crystal; space group; functional; average of the 9 shortest interatomic distances from the Na site [angstrom]
NaAuCl4; P21/c; PBEsol; 3.196